First-principles data

[r²SCAN] AlGaP2 (space group #8): hole mass (harmonic mean over directions) = 0.366 m_e
[GLLB-SC] lead(II) oxide, 2D sheet (remark: doubtful): hole mass (harmonic mean over directions) = 3.507 m_e
[mBJ] TaPb2AlO6 (space group #25): hole mass (harmonic mean over directions) = 0.604 m_e
[GGA-PBE] monoclinic hafnium oxide, biaxial ε∥ = +2.4%, (001) plane (remark: doubtful): hole mass (harmonic mean over directions) = 2.417 m_e